Calculated properties

gaseous CH2(SiH3)2 (name: 1,3-disilapropane) was studied in G0W0@ωB97X-D3(BJ)//ωB97X-D3(BJ) (remark: not checked against measurements), where its electron binding energy of occupied level 9, numbered downward from the highest with degenerate levels taken together equals 22.8 eV.